Computed values

Ba2 O6 Pb1 Zr1 [Fm-3m] (uniaxial [111] strain of -0.5%) was studied in PBEsol0, where its calculated direct gap E_g,dir equals 4.620 eV.

Within SevenNet-0 (machine-learned potential), As2 Cs1 K1 O4 [C2] is found to have a bulk modulus of 26 GPa.

Within LDA, Au2 Cu1 P1 S4 [I-4] is found to have an electron effective mass m* of 0.12 m₀.

Ti3Ga5 [Pmmm] was studied in PBEsol, where its DOS within ~0.2 eV of E_F equals 0.515 states/eV per atom, its Voigt–Reuss–Hill shear modulus equals 74.46 GPa, its E_VRH equals 184.7 GPa, its Poisson's ratio (Voigt–Reuss–Hill average) equals 0.240, its longitudinal sound speed in the polycrystalline material equals 5.686 km s⁻¹ and its v_t (polycrystal) equals 3.325 km s⁻¹.

LaLuV2O8 [I-4m2] (+1% biaxial strain in the (001) plane) was studied in HSE06, where its calculated band gap equals 4.65 eV.

Ba1 Ge2 Ir1 [R-3m] was studied in HSE12s, where its calculated band gap equals 0.00 eV.

Ga1 In2 Lu2 N5 [R-3m] was studied in MACE-MPA-0 (machine-learned potential), where its Voigt–Reuss–Hill shear modulus equals 85.34 GPa, its E_VRH equals 218.4 GPa, its c11 equals 308.7 GPa, its c12 equals 121.3 GPa, its c13 equals 78.06 GPa and its c33 equals 317.7 GPa.

Within PBEsol, Cd1 Cu1 Y2 [P4/mmm] is found to have a direction-averaged ρλ of 16.32 10⁻¹⁶ Ω m², an in-plane ρλ product of 18.95 10⁻¹⁶ Ω m², a ρλ product along [001] of 12.78 10⁻¹⁶ Ω m², a Poisson's ratio (Voigt–Reuss–Hill average) of 0.304, a longitudinal sound speed in the polycrystalline material of 4.160 km s⁻¹ and a v_t (polycrystal) of 2.208 km s⁻¹.

Within PET-OMat-S (machine-learned potential), Ga1 Hg2 Na1 S4 [I-42m] is found to have a cell volume per atom of 25.4 Å³/atom.

Within HISS, Cu1 La3 Se7 Sn1 [P63] (+2.4% (0001) biaxial strain) is found to have a calculated band gap of 2.66 eV.

Within SevenNet-0 (machine-learned potential), Ba3 Bi2 Ca3 H3 Sb1 [R32] is found to have a highest zone-center phonon frequency of the computed cell of 776.4 cm⁻¹ and an excess enthalpy over a mechanical mixture of P-6m2 BaCaBiH and P-6m2 BaCaSbH of 0.985 meV/atom.

Within optB88-vdW, BaAl4GeSi2 [P4/mmm] is found to have a formation enthalpy of -0.13 eV per atom.

Ge1 S2 Se6 Sn3 [P3m1] (uniaxial [1-100] strain of -2.4%) was studied in SevenNet-0+D3(BJ) (machine-learned potential), where its strain energy equals 2.954 meV/atom and its σ (uniaxial, tension positive) equals -1.625 GPa.

Within r2SCAN+D3(BJ), Nb1 O4 Tl1 [P2/c] (remark: without LO-TO splitting) is found to have a highest optical phonon frequency at Γ of 783 cm⁻¹.

Within PET-OMAD-S (machine-learned potential), Cd1 Mg2 S5 Zn2 [I-4m2] is found to have a bulk modulus of 64 GPa.

A15 V3Sn (+1% (001) biaxial strain) was studied in PBEsol, where its DOS within ~0.2 eV of E_F equals 1.479 states/eV per atom, its strain energy equals 0.595 meV/atom and its mean biaxial stress (tension positive) equals 1.534 GPa.

3R-NbS2 (under +4.5% shear between [11-20] and [0001]) was studied in HSE12s, where its calculated band gap equals 0.00 eV. As measured, unstrained NbS2 (phase not stated) has a band gap of 0 eV (a metal, no gap).

SnGeSi4 [Imm2] (at 2 GPa) was studied in r2SCAN, where its minimum optical phonon frequency ω_min at the Γ point (imaginary modes negative) equals 79.57 cm⁻¹, its average κ_L at 300 K equals 56.51 W m-1 K-1 and its average κ_L at 300 K (isotopically pure) equals 64.73 W m-1 K-1.

Within PBEsol, Ba2Er2O5 [C2/m] (+2.25% biaxial strain in the (010) plane) is found to have a lattice constant a of 12.45 Å, a unit cell dimension b of 4.135 Å, a c of 7.144 Å, a crystallographic density D_x of 7.460 g cm⁻³, a mean NN distance of 2.326 Å and a d_min(O–first shell) of 2.188 Å.

Ga1 Ge1 P1 S1 [P3m1] was studied in HSE06+D3(BJ), where its calculated band gap equals 1.25 eV.

Within HSE06, F2 Hg1 [Fm-3m] is found to have a calculated band gap of 2.63 eV.

Ge2 La2 Sc1 Zr1 [Immm] was studied in PET-OMat-S (machine-learned potential), where its Voigt–Reuss–Hill shear modulus equals 22.38 GPa, its E_VRH equals 59.65 GPa, its Poisson's ratio (Voigt–Reuss–Hill average) equals 0.333, its longitudinal sound speed in the polycrystalline material equals 3.858 km s⁻¹, its v_t (polycrystal) equals 1.932 km s⁻¹ and its θ_D^el equals 218.3 K.

Within HSE06, Al2 Ga1 P3 [Imm2] ((001)-plane biaxial strain: +3%, cell clamped out of plane) is found to have a calculated band gap of 2.20 eV.

Be1 Pb2 Te5 Zn2 [R3m] was studied in PBEsol (remark: without LO-TO splitting), where its highest optical phonon frequency at Γ equals 423 cm⁻¹.

Within PBEsol, As1 In6 N1 P4 [P3m1] (1 GPa) is found to have a cell volume per atom of 23.8 Å³/atom.

Within PET-OMAD-S (machine-learned potential), Ru1 Si1 Zr1 [Pnma] is found to have a formation enthalpy of -0.96 eV per atom.

Al3 As2 Ga1 P1 Sb1 [Pm] (+0.5% (001) biaxial strain) was studied in HSE06, where its lattice constant a equals 7.083 Å, its unit cell dimension b equals 4.086 Å, its c equals 7.043 Å, its crystallographic density D_x equals 3.920 g cm⁻³, its mean NN distance equals 2.454 Å and its d_min(As–first shell) equals 2.459 Å.

ordered Mg0.25Zn0.75Se [Pmm2] was studied in mBJ, where its hole effective mass m_h* harmonically averaged over directions equals 0.473 m₀.

F6 Ga1 Ta1 [Fm-3m] was studied in r2SCANh, where its calculated band gap equals 5.36 eV.

Within optB88-vdW, Bi1 Cl1 Sr2 [R-3m] is found to have a cell volume per atom of 34.9 Å³/atom.

Within PBEsol, Cd2 Co1 Sn1 [P63/mmc] is found to have a minimum optical phonon frequency ω_min at the Γ point (imaginary modes negative) of 62.86 cm⁻¹.

Al2 C1 Y6 [Fm-3m] was studied in HSE06, where its DOS within ~0.2 eV of E_F equals 0.610 states/eV per atom.